crystal, space group, functional, remark, E_f [eV atom⁻¹], observed
KCu4S3, P4/mmm, PBEsol, -, -0.45, -
ScCuCr3O8, P63mc, PBE+U, -, -2.26, -
Hg3Ca2Si, "R-3m, rhombohedral", r²SCAN, doubtful: it includes the strain energy of another functional's geometry, -0.24, -
ordered SbTe0.5Se0.5, "P3m1, trigonal", optB88-vdW, -, -0.15, -
BiGa, "R-3m, rhombohedral", PBE, -, 0.14, -
ordered Ta0.2Nb0.8C, "C2/m, monoclinic", PBEsol, -, -0.65, -
FeHI, "P63/mmc, hexagonal", LDA, not the ground state, 0.11, -
SnCSi2O8, "Pmmm, orthorhombic", r2SCAN+rVV10, doubtful: it includes the strain energy of another functional's geometry, -1.49, -
Be4CdS5, "R3m, rhombohedral", PBEsol, -, -0.91, -
CsInNb2O7, P4/mmm, r²SCAN, -, -2.38, -
AgCuAl, I4mm, PET-OMAD-S (machine-learned potential), -, -0.12, -
MnAg2GeO4, "Pc, monoclinic", PBE+U, -, -1.41, -
GeSe, "F-43m, cubic", r²SCAN, doubtful: it includes the strain energy of another functional's geometry, 0.14, "GeSe (Pnma): formation enthalpy = -50.3 kJ/mol (298.15 K, fluorine combustion calorimetry)"
In3AlP3Bi, "Amm2, orthorhombic", PBE, -, -0.03, -
Sn4C9Si3, P3m1, MACE-MPA-0 (machine-learned potential), -, 0.90, -
PbAl2SnO6, R3, PBEsol, doubtful: it includes the strain energy of another functional's geometry, -2.18, -